Task: estimate the HSE06 on r2SCAN geometries result for a Ga atom (bonded to 4 O; 3.02 Å from the defect) at interstitial H (charge +1; as a hydroxyl; nearest metals In at 2.5 Å, Zn at 2.6 Å, In at 2.6 Å, Zn at 2.7 Å and Ga at 2.9 Å) in low-density a-InGaZnO4 model with ρ = 5.53 g·cm⁻³ (remark: such values missed their lab check; a learned potential made the glass; includes a lasting rearrangement of the glass).
Answer: ⁷¹Ga quadrupolar coupling constant C_Q 20.2 MHz

Task: estimate the transition-state theory on HSE06-D3(BJ)//r2SCAN+rVV10 result for the reaction O-[C3H9Si]* + Ru(EtCp)2 → O-Ru(EtCp)* + [C3H9Si]EtCp (Ru(EtCp)2 = bis(ethylcyclopentadienyl)ruthenium) at a full inhibitor layer of (dimethylamino)trimethylsilane (bound by SiMe3(NMe2) + H* → SiC3H9* + C2H7N; 2.8 per nm²), less one molecule per cell, on a-SiO2 (4.1 OH/nm²) (1.45 nm² supercell, gas pressure 10 Pa) (remark: not checked against measurements; a higher saddle may lie on the way; from a constrained structure, not a true saddle; one patch of a glass that a learned potential made; the slab has a lower form; with estimated vibrations).
Answer: log k (base 10, k in s⁻¹) for the surface reaction from the adsorbed state at 250 °C -29.8